{"compound": "intermetallic YCuIn", "space_group": "P-62m", "method": "PBEsol", "remark": "doubtful", "density of states within about 0.2 eV of the Fermi level [states/eV per atom]": 0.447}
{"compound": "Au9In3Bi2Sb", "space_group": "R3", "method": "SevenNet-l3i5 (machine-learned potential)", "highest zone-centre vibration of the computed cell [cm⁻¹]": 135.4}
{"compound": "intermetallic Ti17Sn", "space_group": "Cmme", "system": "large pair separation", "method": "LDA", "remark": "doubtful: it includes the strain energy of another functional's geometry", "interaction energy of the pair (negative for attraction) [eV]": 0.104}
{"compound": "ordered AlAs0.4Sb0.6", "space_group": "Cm", "method": "PET-OMat-S (machine-learned potential)", "elastic Debye temperature [K]": 313.2}
{"compound": "AuAg4Al", "space_group": "Cmmm", "system": "(100) surface, 7.8 Å film", "method": "r2SCAN", "mean distance to the nearest neighbour [Å]": 2.762, "distance between the film's outermost nuclei [Å]": 6.031, "shortest distance between two atoms [Å]": 2.626}
{"compound": "Cs2SnBr2Cl4", "space_group": "I4/mmm", "method": "HSE06+SOC", "remark": "doubtful", "calculated widest gap near the Fermi level [eV]": 3.205}
{"compound": "Cs2GeBr6", "space_group": "Fm-3m", "system": "(1 1 0) slab, slab thickness = 11.3 Å", "method": "PBEsol", "surface energy [J/m²]": 0.10}
{"compound": "YSc2InN", "space_group": "P2/m", "system": "W substituting for Sc, 1 in 12", "method": "SOGGA", "remark": "doubtful: it includes the strain energy of another functional's geometry", "substitution energy [eV]": 2.76}
{"compound": "K2AuAsS4", "space_group": "P21/m", "system": "neutral S-on-Au antisite, 32-atom cell", "method": "HSEsol", "calculated gap between filled and empty levels [eV]": 1.319, "net spin moment of the cell [μB]": 1, "largest spin moment on one atom [μB]": 0.303}
{"compound": "Sr3CaFe4O12 (strontium calcium iron oxide)", "space_group": "Amm2", "system": "Ba_Sr (site 3 of 3), 1 in every 6 substituted", "method": "PBEsol", "density of states within about 0.4 eV of the Fermi level [states/eV per atom]": 0.256, "spin polarisation near the Fermi level [%]": -32.51, "net spin moment of the cell [μB]": 26.39, "largest spin moment on one atom [μB]": 2.603}
{"compound": "La2Ni2In", "space_group": "P4/mbm", "method": "r2SCAN", "volume [Å³ per atom]": 22.5}
{"compound": "LiSr4Bi3O12", "space_group": "Im-3m", "method": "r2SCAN", "remark": "doubtful", "hole mass (harmonic mean over directions) [m_e]": 1.216}
{"compound": "ordered CdAs1.75P0.25", "space_group": "P1", "method": "SevenNet-l3i5 (machine-learned potential)", "volume [Å³ per atom]": 28.2}
{"compound": "Mg2AlGaTe2Se3", "space_group": "C2/m", "method": "PET-OMAD-S+D3(BJ) (machine-learned potential)", "energy of formation [eV per atom]": -0.69}
{"compound": "omega-Ti", "system": "As_Ti (11-fold site), 1 in every 36 substituted", "method": "PET-MAD-S 1.6 (machine-learned potential)", "substitution energy [eV]": -1.81}
{"compound": "intermetallic EuZn2Ga2", "space_group": "P4/nmm", "method": "r2SCAN", "remark": "doubtful", "density of states within about 0.4 eV of the Fermi level [states/eV per atom]": 1.337}
{"compound": "intermetallic V8Rh", "space_group": "I4/mmm", "system": "Rh_V^{0} (next to 8 V), supercell of 27 atoms", "method": "r2SCAN", "mean outward shift of the defect site's first shell of neighbours [Å]": 0.017, "largest shift of a host atom [Å]": 0.025}
{"compound": "TiSi4C5", "space_group": "Imm2", "system": "V_Ti^{0}, supercell of 50 atoms", "method": "PBEsol", "remark": "doubtful: two programs disagree under PBEsol", "largest spin moment on one atom [μB]": 0.418}
{"compound": "Zr5BN4", "space_group": "I4/m", "system": "Ta substituting for Zr (next to 1 B and 5 N), 1 in 15", "method": "PBEsol", "density of states within about 0.4 eV of the Fermi level [states/eV per atom]": 0.294}
{"compound": "intermetallic Ni7Cu2", "space_group": "P-62m", "system": "(10-10) slab, slab thickness = 17.6 Å", "method": "r2SCAN", "work function [eV]": 4.86}
{"compound": "intermetallic Ti2CoGa3", "space_group": "P6_3/mmc", "system": "(10-10) slab, slab thickness = 13.0 Å", "method": "HISS", "calculated band gap [eV]": 0.00}
{"compound": "intermetallic ScTiIr", "space_group": "P31m", "method": "BEEF-vdW", "density of states within about 0.4 eV of the Fermi level [states/eV per atom]": 1.090}
{"compound": "SrCu2O3", "space_group": "Cmmm", "system": "Se substituting for O (6-fold site), 1 in 18", "method": "r2SCAN", "lattice constant a [Å]": 3.963, "lattice constant b [Å]": 11.70, "lattice constant c [Å]": 3.635, "mean distance from the doped site to its 2 nearest neighbours [Å]": 2.222, "change in volume per atom [%]": 6.534}
{"compound": "SrCaPt", "space_group": "F-43m", "system": "neutral Pt vacancy, 48-atom cell", "method": "r2SCAN", "remark": "doubtful: the moment doesn't fit the electron count, so bands are partly filled on this k-mesh", "net spin moment of the cell [μB]": 1.25, "largest spin moment on one atom [μB]": 0.033}